Calculations on Pb2ZrSnO6 (Amm2) (-2% isotropic strain within the (001) plane) with PBEsol yield a d_max from Sn to its first coordination shell of 2.185 Å and an out-of-plane strain normal to (001) of 2.401 %.

Calculations on Ca2AgSn (Amm2) with PBEsol yield a d_max from Sn to its first coordination shell of 3.248 Å.

With PBE, we obtain for Mn2Ir2SnSi (Pmn21) (+1% isotropic strain within the (001) plane) a d_max from Sn to its first coordination shell of 2.921 Å and an out-of-plane strain normal to (001) of -0.963 %.

Calculations on Ag2PdSn (Pm) (-1% isotropic strain within the (100) plane) with r2SCAN yield a d_max from Sn to its first coordination shell of 3.220 Å and an out-of-plane strain normal to (100) of 1.422 %.

With PBEsol, we obtain for Ag3Cu3Sn2 (Pm) (-0.8% uniaxial strain along [001]) a d_max from Sn to its first coordination shell of 3.019 Å and a mean lateral strain ε_lat of 0.298 %.

Calculations on Au3CuNi2Sn2 (Amm2) (-3.6% uniaxial strain along [100]) with PBEsol yield a d_max from Sn to its first coordination shell of 2.919 Å and a mean lateral strain ε_lat of 1.877 %.

With PBEsol, we obtain for WSnS2Te2 (Imm2) (-0.5% isotropic strain within the (100) plane) a d_max from Sn to its first coordination shell of 3.077 Å and an out-of-plane strain normal to (100) of 0.174 %.

With PBEsol, we obtain for SnSiO4 (P21/c) (at 4 GPa) a d_max from Sn to its first coordination shell of 2.085 Å and a (V − V0)/V0 of -1.748 %.

Calculations on HfSnO4 (Pmma) with r2SCAN yield a d_max from Sn to its first coordination shell of 2.066 Å.

Calculations on TiSnS4 (Imma) with PBEsol yield a d_max from Sn to its first coordination shell of 2.602 Å.

With PBE, we obtain for SnCSi2O8 (C2) (+1.5% isotropic strain within the (010) plane) a d_max from Sn to its first coordination shell of 1.994 Å and an out-of-plane strain normal to (010) of -0.760 %.

Calculations on TiSnSe4 (Imma) (-1.5% isotropic strain within the (001) plane) with PBEsol yield a d_max from Sn to its first coordination shell of 2.763 Å and an out-of-plane strain normal to (001) of 1.232 %.

With PBE, we obtain for SnGeSi (Cm) (+1.6% isotropic strain within the (100) plane) a d_max from Sn to its first coordination shell of 2.797 Å and an out-of-plane strain normal to (100) of -1.057 %.

With PBEsol, we obtain for Mo3Fe3Sn2 (Amm2) a d_max from Sn to its first coordination shell of 2.932 Å.

Calculations on SnGeTe2 (C2/m) (+0.75% isotropic strain within the (100) plane) with r2SCAN yield a d_max from Sn to its first coordination shell of 3.294 Å and an out-of-plane strain normal to (100) of -0.609 %.

With LDA, we obtain for Ti3SnO8 (C2/m) (+1.2% isotropic strain within the (001) plane) a d_max from Sn to its first coordination shell of 2.057 Å and an out-of-plane strain normal to (001) of -1.570 %.